Calculated properties

r2SCAN run on wurtzite zinc oxide, Cl at the O position (Cl_O) finished: distance from the Cl atom to its nearest neighbour, Zn (charge +1) = 2.35 Å, displacement of the Cl atom from the lattice site (charge +1) = 0.03 Å